Within MACE-MPA-0 (machine-learned potential), Ba₂SrMg (F4̄3m) is found to have a Voigt–Reuss–Hill shear modulus of 3.20 GPa, an isotropic Young's modulus in the Voigt–Reuss–Hill (VRH) scheme of 8.70 GPa, a C11 of 11.55 GPa, a C12 of 9.98 GPa, a C44 of 7.32 GPa and a Poisson's ratio from the Hill-averaged bulk and shear moduli of 0.362.
Within PET-OMat-S (machine-learned potential), MgPdGa (P6̄m2) is found to have a Voigt–Reuss–Hill shear modulus of 40.77 GPa, an isotropic Young's modulus in the Voigt–Reuss–Hill (VRH) scheme of 106.0 GPa, a C11 of 183.7 GPa, a C12 of 94.76 GPa, a C13 of 40.85 GPa and a C33 of 115.5 GPa.
Within PBEsol, In₅PBi₂Sb₂ (R3m) is found to have a Voigt–Reuss–Hill shear modulus of 17.32 GPa, an isotropic Young's modulus in the Voigt–Reuss–Hill (VRH) scheme of 45.68 GPa, a C11 of 67.22 GPa, a C12 of 31.75 GPa, a C13 of 26.14 GPa and a C33 of 75.16 GPa.
Re₂MoS₅Se (Cm) was studied in PET-OMAD-S+D3(BJ) (machine-learned potential), where its Voigt–Reuss–Hill shear modulus equals 44.81 GPa, its isotropic Young's modulus in the Voigt–Reuss–Hill (VRH) scheme equals 111.9 GPa and its Poisson's ratio from the Hill-averaged bulk and shear moduli equals 0.248.
Hg4ZnSe2Te3 (Imm2) was studied in Stillinger-Weber (force field), where its Voigt–Reuss–Hill shear modulus equals 17.02 GPa, its isotropic Young's modulus in the Voigt–Reuss–Hill (VRH) scheme equals 45.69 GPa, its Poisson's ratio from the Hill-averaged bulk and shear moduli equals 0.342, its polycrystalline longitudinal sound velocity equals 3.029 km/s, its S-wave velocity of the polycrystalline material equals 1.484 km/s and its Debye temperature (elastic) equals 159.2 K.
Within MACE-MPA-0 (machine-learned potential), Hf₂V₂CN₂ (Imm2) is found to have a Voigt–Reuss–Hill shear modulus of 106.3 GPa, an isotropic Young's modulus in the Voigt–Reuss–Hill (VRH) scheme of 273.7 GPa, a Poisson's ratio from the Hill-averaged bulk and shear moduli of 0.287, a polycrystalline longitudinal sound velocity of 5.984 km/s, a S-wave velocity of the polycrystalline material of 3.269 km/s and a Debye temperature (elastic) of 475.4 K.
LuHfGe₄ (Pm) was studied in PET-OMAD-S (machine-learned potential), where its Voigt–Reuss–Hill shear modulus equals 58.75 GPa, its isotropic Young's modulus in the Voigt–Reuss–Hill (VRH) scheme equals 146.3 GPa, its Poisson's ratio from the Hill-averaged bulk and shear moduli equals 0.245, its polycrystalline longitudinal sound velocity equals 4.234 km/s, its S-wave velocity of the polycrystalline material equals 2.461 km/s and its Debye temperature (elastic) equals 308.1 K.
Ba4Cd4SiGe3 (I4mm) was studied in PBEsol, where its Voigt–Reuss–Hill shear modulus equals 23.40 GPa, its isotropic Young's modulus in the Voigt–Reuss–Hill (VRH) scheme equals 58.10 GPa, its C11 equals 79.24 GPa, its C12 equals 9.70 GPa, its C13 equals 24.56 GPa and its C33 equals 60.74 GPa.